Simulation summary

Q: What does hybrid DFT (HSE06) give for zinc aluminate spinel in Fd-3m, #227?
A: The calculated least direct gap is 5.99 eV and the density is 4.62 g/cm³.
In experiments on it, the density is 4.62 g/cm³ (gahnite, 298 K).